Simulation summary

r2SCAN+rVV10 gives the reaction Co(C5H5)(CO)* + H2 → Co(C5H5)(CO)(H2) (which leaves the surface, with the co-reactant's H-H bond parted) on amorphous Si3N4 with 4.3 NH2 and 4.3 NH per nm², carrying the product of CoCp(CO)2 → Co(C5H5)(CO)* + CO (1.16 nm² cell) (remark: a structure isn't fully relaxed; its electronic state is in doubt; one patch of a glass that a learned potential made; the precursor's own reaction is doubtful; the slab has a lower form) a dTS(Co–H) of the bond formed in the reaction of 2.22 Å, a dTS(Co–N) of the bond cleaved in the reaction of 2.62 Å, a lower bound for the imaginary normal-mode frequency of the first-order saddle point of 483 cm⁻¹ and a zero-point energy correction to the transition-state energy relative to the separated reactants of 0.05 eV.